Crystal & Symmetry & System & Functional & Remark & Result \\
\hline
W2MoCrN4 & Cm & +1.5% biaxial strain in the (100) plane & DFT-PBE & doubtful & unit-cell parameter a 12.17 Å; lattice parameter b 2.874 Å; lattice parameter c 4.983 Å; calculated density 11.91 g/cm^3; average nearest-neighbor distance 2.117 Å; shortest Cr–neighbor distance in the first coordination shell 2.073 Å \\
orthorhombic Ba₂OI₂ & Cmmm & - & RPBE & - & conduction-band effective mass 0.72 m_e \\